Computed values

Sc4ZrAg5(101) slab [P4/mmm], 9.9 Å film
functional: SCAN+rVV10
workfunction: 3.64 eV

SrCa2Zn3 [P4/mmm], (110) surface, 10.4 Å film
functional: PBEsol
workfunction: 3.02 eV

CaCo2Si2 [I4/mmm], (100) surface, 7.7 Å film
functional: HSEsol
workfunction: 4.06 eV

Co2NiSi3, (11-20) thin film, about 8 Å thick ({110} on the underlying cubic axes)
functional: HSE06
workfunction: 4.98 eV